First-principles data

Fe6Pt4NiPd [I4/mmm]
functional: DFT (LDA)
calculated band gap: 0.00 eV

BaZrS3 [R-3c]
functional: DFT (LDA)
remark: doubtful: it includes the strain energy of another functional's geometry
energy of formation: -1.99 eV per atom

AgBS₂ [I-42d]
functional: DFT-PBEsol
volume: 15.7 Å³ per atom

ordered Sn₀.₂Ge₀.₁Si₀.₇ [R3m]
functional: r2SCAN+rVV10
remark: doubtful: the gap is so narrow that the bands may be inverted
hole mass (harmonic mean over directions): 0.170 m_e

BeZn₂CdSe₄ [P-42m]
functional: DFT (r2SCAN)
mean electron mass: 0.15 electron masses

cubic BaMoO₃, ε_biax = +3.6% in the (001) plane
functional: v2-sregTM
density of states within about 0.2 eV of the Fermi level: 0.442 states/eV per atom

LiBSnO₄ [I-4]
functional: DFT (r2SCAN)
energy of formation: -2.17 eV per atom

K2YbCl4 [I4/mmm]
functional: DFT-PBEsol
mean electron mass: 0.43 electron masses

GaAlP2 [P-4m2], -2.4% biaxial strain in the (110) plane
functional: GFN1-xTB (tight binding)
energy relative to the unstrained cell: 8.557 meV/atom
mean in-plane stress, positive in tension: -2.671 GPa

CuAgB₂S₂Se₂ [C2]
functional: SG4
remark: doubtful: it includes the strain energy of another functional's geometry
energy of mixing from CuBSSe and AgBSSe in the I212121 structure: 25.46 meV/atom

TiNbRu₄Al₂ [Pmm2]
functional: SevenNet-l3i5 (machine-learned potential)
energy of formation: -0.44 eV per atom

Sr₂Al₃Zn [R-3m]
functional: DFT-PBEsol
remark: doubtful
resistivity times mean free path, ρλ (in the basal plane): 11.34 10⁻¹⁶ Ω m²

Cs₃RbAu₂HCl [Pm]
functional: MS2
remark: doubtful: it includes the strain energy of another functional's geometry
energy of mixing from Cs4Au2HCl and Rb4Au2HCl in the P2/m structure: 4.680 meV/atom

TaZrVN₃ [P3], cell parameters taken from TaNbVN₃
functional: hybrid DFT (HSE06)
calculated band gap: 0.00 eV

Mg₃STe₂ [Imm2]
functional: r2SCAN+D3(BJ)+SOC
remark: doubtful
hole mass (harmonic mean over directions): 0.769 m_e

ordered Ga₀.₇₅Al₀.₂₅As₀.₅Sb₀.₅ [R3m], uniaxially strained by +2% along [1-100], zero transverse strain
functional: MACE-MPA-0 (machine-learned potential)
energy relative to the unstrained cell: 2.978 meV/atom
uniaxial stress, positive in tension: 1.757 GPa